{"formula": "trigonal Ni2Al3 intermetallic", "sg": "P-3m1", "case": "vacancy-mediated migration of Sc, starting from Sc on Ni's site and a vacancy of Ni, whose lowest pair has Sc moved to Al's site", "xc": "r2SCAN", "magnetic moment of Sc (at the transition state) [μB]": 0, "relaxation volume (at the transition state) [Å³]": 17.1, "shortest Sc-Ni distance (at the transition state) [Å]": 2.70, "shortest Sc-Al distance (at the transition state) [Å]": 2.85}